Formula, Case, Method, Remark, "log10 of the net rate per site in s⁻¹ at 150 °C, ignoring competing reactions", "log10 of the net rate per site in s⁻¹ at 250 °C, ignoring competing reactions", "log10 of the net rate per site in s⁻¹ at 350 °C, ignoring competing reactions"
a-HfO₂ (6.7 OH/nm²), "reaction O-[C6H12BO2]* + Hf(NMe2)4 → O-Hf(NMe2)3* + [C6H12BO2]NMe2 (Hf(NMe2)4 = tetrakis(dimethylamido)hafnium) at a full inhibitor layer of pinacolborane (bound by HBpin + H* → BC6H12O2* + H2; 3.3 per nm²), 1.19 nm² surface unit cell, gas-phase pressure of 10 Pa", transition-state theory on HSE06-D3(BJ)//r2SCAN+rVV10, "not checked against measurements; from a constrained structure, not a true saddle; one patch of a glass that a learned potential made; the final products' energy is unknown; with estimated vibrations", -85.3, -70.5, -60.4
clean TiN(100) surface, "reaction Ru(EtCp)2 → C14H17Ru* + H* (by C-H scission, on the surface's metal atoms; Ru(EtCp)2 = bis(ethylcyclopentadienyl)ruthenium) at a full inhibitor layer of benzaldehyde (bound by benzaldehyde → benzaldehyde*; 2.2 per nm²), less one molecule per cell,, 1.78 nm² surface unit cell, gas-phase pressure of 10 Pa", transition-state theory on rev-vdW-DF2//r2SCAN+rVV10, not checked against measurements; a higher saddle may lie on the way; assumes that the H is carried off; its electronic state is in doubt; no saddle was found; other bonds change too; the products lie above the transition state; with estimated vibrations, 2.7, 2.7, 2.2